First-principles data

Within DFT-PBEsol, YSc2GaN4 (Cmmm) is found to have a formation energy of -1.48 eV/atom.